Simulation summary

r2SCAN predicts that Sn4Se5 (I4/m) (+4.5% shear strain between [100] and [001]) has a mean nearest-neighbour distance of 2.806 Å, a smallest first-neighbour distance of tin of 2.800 Å and a longest center-to-vertex distance in the Sn coordination polyhedron of 3.007 Å. PBEsol gives VCr4Se8 (No. 164) an enthalpy of formation of -0.51 eV per atom. PBEsol predicts that AlIn2As3 (No. 63) has an enthalpy of formation of -0.09 eV per atom. PET-OMat-S (machine-learned potential) predicts that Rh2FeTi3 (No. 123) has an arithmetic mean of the Voigt and Reuss shear moduli of 60.03 GPa, an E_Hill of 162.1 GPa, an elastic constant C11 of 281.8 GPa, an elastic constant C12 of 114.9 GPa, an elastic constant C13 of 143.9 GPa and an elastic constant C33 of 250.0 GPa.